K2TiO3 (Cmcm) by HSE06 → calculated Eg 5.18 eV
tetragonal TlSe (I4/mcm) by G0W0 with spin-orbit coupling → calculated Eg 0.92 eV [measured: band gap 0.75 eV (tetragonal)]